Calculated properties

formula & system & functional & isotropic hyperfine constant a(⁷Li) [MHz] & anisotropic ⁷Li hyperfine constant b (A∥ = a + 2b) [MHz] & C$_{Q}$(⁷Li) [MHz] & quadrupole asymmetry parameter & atomic spin population (Voronoi partitioning) [electrons] \\
\hline
wurtzite GaN & Li$_\text{Ga}$-F$_\text{i}$, charge -2, spin 1/2, about Cs symmetry, nucleus: Li with 1 F at 1.76 Å and 3 N at 2.01 to 2.06 Å, part of the defect, 2.87 Å from the atom with the most spin & HSE06 & -0.99 & 1.32 & -0.30 & 0.11 & 0.001 \\